- diamond(111), with one H on each top C atom, after replacing 1.1 H per nm² by F, cell area 0.88 nm²: HSE06//r²SCAN+rVV10 (remark: r2SCAN+rVV10 missed its lab check on level shifts) highest occupied level of the slab's upper half (relative to vacuum) -4.58 eV, lowest unoccupied level of the slab's upper half (relative to vacuum) -0.59 eV
- monoclinic HfO₂ (No. 14), Y(Hf)-Hᵢ, charge +1, spin 1/2, about C1 symmetry, nucleus: Hf with 7 O at 2.04 to 2.23 Å, 2.14 Å from the atom with the most spin: DD-PBE0 on HSE06 geometries net spin on the atom (in its Voronoi cell) -0.014 electrons
- Si₀.₅Ge₀.₅(100)-(2×1) surface, each dimer atom capped by one F, etch step (*Ge)GeF3 + HF(g) → *GeH + GeF4(g) (HF breaking the last Ge-Ge back bond; once the site has reacted with 2 F2), cell area 1.22 nm²: ωB97M-V//r²SCAN+rVV10 (remark: r2SCAN+rVV10 missed its lab check on barriers; one random arrangement of the alloy) activation barrier (from the adsorbed state) 2.22 eV, transition-state energy (relative to the separated reactants) 1.78 eV, reverse barrier (from the adsorbed products) 1.86 eV
- individual Ca atom on a free-standing 1H-WSe₂ membrane with a defect cut from its upper face by removing one W and three Se atoms bonded to it: HSE06+rVV10 on r²SCAN+rVV10 geometries (remark: not checked against measurements; leaving the opening costs more) barrier to pass through the sheet from where it lands (from above) 0.81 eV, barrier to pass through the sheet from where it lands (from below) 0.45 eV, barrier to pass through the sheet from its deepest site 0.92 eV
- amorphous In-Ga-Zn-O (In:Ga:Zn = 5:1:3), O atom (bonded to 4 In at 2.10 to 2.42 Å), undefected host, quenched structure no. 5: HSE06 on r²SCAN geometries (remark: such values missed their lab check; a learned potential made the glass) quadrupole coupling C_Q of ¹⁷O 0.93 MHz
- third intermediate in the aqueous cleavage of the Si-O bond of Si(OH)F2-OSi(OH)3 (a cluster model of SiO2) by F⁻ with NH4⁺, 3 further explicit waters, etchant at 1 mol/L, its parts already together, associative path; at this point: adduct: B3LYP-D4/C-PCM Si-O distance (bond to the leaving group) 2.011 Å
- AlCl3 adsorbed on Al-terminated θ-CuAl2(001) precovered with 3.8 (Cp) per nm², A = 1.83 nm²: optB88-vdW//rev-vdW-DF2 (remark: the same calculation in rev-vdW-DF2 missed its lab check on clean surfaces; the surface itself rearranges; the search may have missed a lower arrangement of the layer) adsorption energy (negative if bound) -1.40 eV
- p(2×2)-O on Ru(0001) at a quarter monolayer in hcp hollows, band of the antisymmetric deformation of CH3 bonded to Si (mixed with the antisymmetric deformation of CH3 bonded to N; umbrella of CH3 bonded to N; 7 modes per cell) at the reacting site after the step SiMe3(NMe2) → SiMe3* + NMe2*, simulation cell of 1.0 nm²: r²SCAN+rVV10 (remark: not checked against measurements; the product may have lower forms) infrared intensity (per cell, field normal to the surface) 6.2 km/mol
- amorphous GaZnO_x (Ga/Zn = 5/1), Ga atom (bonded to 4 O; 3.26 Å from the defect) at interstitial H (charge -1; as a hydroxyl; nearest metals Ga at 2.3 Å, Ga at 2.4 Å, Ga at 2.6 Å, Zn at 2.7 Å and Ga at 3.1 Å): r2SCAN (remark: not checked against measurements; a learned potential made the glass; metals trap two of the electrons; without the cell's charged background, about 0.2 eV higher per unit of positive charge; with the core hole its sign may differ) initial-state Ga 1s binding-energy shift (relative to its element's mean in the defect-free film) 0.06 eV, initial-state Ga 1s binding-energy shift (relative to the same atom without the defect) -0.19 eV
- a layer of atomic F on the Mo/Si-terminated tetragonal MoSi2(110) surface, 5.6 F atoms/nm²: RPBE on rescaled rev-vdW-DF2 geometries (remark: the same calculation in rev-vdW-DF2 missed its lab check on pure metals) mean adsorption energy per F atom (F taken from gaseous HF minus ½ H2, negative if exothermic) -0.78 eV
- bare Ir(111), ordered monolayer of the carboxylic acid C13H23F3O2 (R-COOH → RCOO* + ½ H2, R = 12,12,12-trifluorododecyl): r²SCAN+rVV10 on rev-vdW-DF2 geometries (remark: not checked against measurements; a thicker slab probably binds a little more strongly; a small difference, which magnifies errors) reaction energy per added molecule (on going from 3.14 to 3.93 per nm², negative if favourable) -2.1 eV, reaction energy per added molecule (on going from 3.93 to 4.49 per nm², negative if favourable) -2.4 eV
- bare tungsten (110) substrate, band of the symmetric W-F stretch of F bonded to two W (mixed with the W-F stretch of F bonded to Mo and W; one mode per cell) at the reacting site after the step MoF6 → MoF5* + F*, simulation cell of 1.1 nm²: rev-vdW-DF2 (remark: not checked against measurements; the product may have lower forms) infrared intensity (per cell, field normal to the surface) 1.0 km/mol